With MACE-MPA-0 (machine-learned potential), we obtain for a neutral beryllium-on-arsenic antisite defect (site 1 of 3) in Be₂Si₂As₃P (Pm, #6) (pure-element reservoirs, 32-atom supercell) a formation energy of 3.01 eV. With SevenNet-0+D3(BJ) (machine-learned potential), we obtain for a neutral vacancy on the oxygen sublattice (next to 5 Mg and 1 Zn) in ordered Mg₀.₆Zn₀.₄O (C2/m, #12) (pure-element reservoirs, 30-atom supercell) a formation energy of 6.78 eV. With WC, we obtain for a neutral Si vacancy (site 8 of 9) in Si3C (P3m1) (36-atom cell, C-rich) (remark: doubtful: it includes the strain energy of another functional's geometry) a formation energy of -0.51 eV. With PET-OMat-S (machine-learned potential), we obtain for a neutral vacancy on the silicon sublattice (site 1 of 5) in Sn₃Ge₄Si₅ (P3m1, #156) (pure-element reservoirs, 36-atom supercell) a formation energy of 2.71 eV. With DFT-PBE, we obtain for a neutral vacancy on the cesium sublattice (site 2 of 2) in Cs₂Rb₂Cl₃Br (Pmm2, #25) (biaxial ε∥ = +0.8% on (100) ≡ {110}_tet, 32 atoms/cell, μi from the pure elements) a formation energy of 4.19 eV. Calculations on a neutral vacancy on the oxygen sublattice (site 3 of 3) in WIr₃O₈ (Cmmm, #65) (pure-element reservoirs, 24-atom supercell) with r2SCAN+rVV10 (remark: doubtful: it includes the strain energy of another functional's geometry) yield a formation energy of 4.59 eV. Calculations on a neutral vacancy on the tantalum sublattice in AlB2-type TaB₂ (P6/mmm, #191) (24-site supercell, μ_B at the B-rich limit) with SevenNet-0 (machine-learned potential) yield a formation energy of -0.59 eV. Calculations on a neutral vacancy on the silicon sublattice (next to 8 Pd and 1 Pt) in PtPd₅GeSi₂ (P1, #1) (pure-element reservoirs, 27-atom supercell) with DFT-PBEsol yield a formation energy of 3.17 eV. Calculations on a neutral vacancy on the oxygen sublattice (site 3 of 3) in Ba₂YCu₃O₈ (P4/mmm, #123) (pure-element reservoirs, 28-atom supercell) with DFT-r2SCAN yield a formation energy of -0.09 eV. With WC, we obtain for a neutral Hg vacancy (site 6 of 6) in Hg6SSe2Te3 (P3m1) (36-atom cell, from the pure elements) (remark: doubtful: it includes the strain energy of another functional's geometry) a formation energy of 2.04 eV. With DFT-PBE, we obtain for a neutral silicon-on-niobium antisite defect in NbTi₃Si₄ (Pmmm, #47) (pure-element reservoirs, 32-atom supercell) (remark: doubtful: it includes the strain energy of another functional's geometry) a formation energy of 0.93 eV. With DFT-r2SCAN, we obtain for a neutral vacancy on the carbon sublattice (next to 1 Nb, 1 Ta and 4 Ti) in TiTaNbC₃ (I4mm, #107) (pure-element reservoirs, 30-atom supercell) a formation energy of 0.93 eV.